Within HISS + one-dimensional multiphonon theory with HSE06 coupling, the Tc$_{Si}$ defect in α-quartz SiO$_{2}$ (P3$_{2}$21, #154) (spin-polarized, total moment 4 μB at charge state -1 and 3 μB at charge state -2) (remark: the repulsion is overstated; depends on where the coupling is taken; such values missed their lab check badly, and real capture can be far faster) is found to have an electron trapping cross-section at 300 K, direct multiphonon mechanism, trap charge -1 before capture of 4.7e-19 cm². gaseous IrF2(NH2) (name: amidodifluoroiridium) was studied in binary-encounter-Bethe (BEB) theory on Hartree-Fock orbitals with an ωB97M-V threshold (remark: not checked against measurements), where its 10 eV total electron ionisation (EI) cross-section equals 0.0745 Å². Within ωB97X-D3(BJ), the pre-reaction complex of the gas-phase ligand exchange GeH(CH$_{3}$)$_{3}$ + Al(CH$_{3}$)$_{3}$ → Ge(CH$_{3}$)$_{4}$ + AlH(CH$_{3}$)$_{2}$ (singlet spin state) is found to have an Al-H internuclear distance for the bond formed in going from reactants to products of 1.95 angstrom and a Mayer bond order (MBO) of the Al–H bond created during the reaction of 0.17. Within rev-vdW-DF2, subsurface interstitial N under the Si-terminated MnP-type RhSi(011) surface (axes b < a < c, weakest-bound atom of a 5.1 N atoms/nm² adlayer (4 per cell), rest left on the surface, most stable site 2.15–4.3 Å below the surface) is found to have a maximum displacement d$_{max}$ of any host atom in response to all N in the supercell of 1.42 angstrom and a substrate distortion energy E$_{dist}$ per cell from all nitrogen atoms combined of 5.28 eV. Within rev-vdW-DF2, adsorbed AlH(CH$_{3}$)$_{2}$ on Al$_{3}$Sc(111) (mixed Al/Sc termination, I precoverage 5.2 nm⁻²) (surface cell area 1.16 nm²) (remark: this method missed its lab check on clean surfaces; an adsorbed state may be short-lived; it binds differently on the clean surface) is found to have a change in adsorption energy relative to the clean surface (positive = weaker binding) of 0.45 eV. An O atom (neighbours Ga at 1.95 Å (which has 4 O), In at 2.23 Å (6 O), In at 2.24 Å (5 O), In at 2.35 Å (6 O); 2.42 Å from the defect) at an O vacancy (charge 0; the missing O was bonded to 2 In and 1 Ga; nearest metals In at 1.9 Å, In at 2.1 Å, Ga at 2.2 Å, In at 3.6 Å and In at 3.6 Å) in a-In-Ga-O (cation ratio In:Ga = 2:1) (convolved with a 1 eV broadening function, energies calibrated on the observed peak of ZnO) was studied in r²SCAN with half a core hole (remark: such values missed their lab check; a learned potential made the glass; it may ionize in a larger cell), where its oxygen K-edge photoabsorption onset (defined by σ reaching 0.25 Mb) equals 531.03 eV, its center of mass of the O K-edge XAS spectrum between 528 and 548 eV equals 538.15 eV, its location of the 1st of 3 maxima in the O K-edge absorption cross-section equals 533.5 eV, its position of the 2nd of 3 oxygen K-edge absorption peaks equals 539.4 eV and its O K-edge absorption peak energy (3rd of 3 peaks) equals 545.7 eV. A C atom (bonded to 3 H and In; C-In 2.20 Å) of intact adsorbed (3-dimethylaminopropyl)dimethylindium on InGaZnO$_{4}$ (amorphous, 6.9 surface OH per nm²) (adsorption density 0.86 nm⁻²) was studied in r²SCAN ΔSCF on r²SCAN+rVV10 geometries (remark: not checked against measurements; one small patch, and a learned potential made the glass; the surface is metastable, as it has a lower form; partly dissociated, with a bond stretched by over 18%; a bond of the surface opens), where its core-level C 1s binding-energy shift (relative to C bonded to 3 H and In in gaseous InMe2(dmp)) equals -0.42 eV, its initial-state part of the C 1s shift (relative to C bonded to 3 H and In in gaseous InMe2(dmp)) equals 0.58 eV and its final-state (screening) part of the C 1s shift (relative to C bonded to 3 H and In in gaseous InMe2(dmp)) equals -1.00 eV. Within transition-state theory with Eckart tunneling on ωB97M-V//ωB97X-D3(BJ), the gas-phase reaction SiH₃N(CH₃)₂ + (CH₃)₂NNH₂ → SiH₃NHN(CH₃)₂ + HN(CH₃)₂ (remark: this method missed its lab check on rates) is found to have a log10 of the high-pressure-limit rate constant (cm³ molecule⁻¹ s⁻¹) at 100 °C of -28.8, a log10 of the high-pressure-limit rate constant (cm³ molecule⁻¹ s⁻¹) at 200 °C of -26.2, a log10 of the high-pressure-limit rate constant (cm³ molecule⁻¹ s⁻¹) at 300 °C of -24.4 and a log10 of the high-pressure-limit rate constant (cm³ molecule⁻¹ s⁻¹) at 400 °C of -23.2.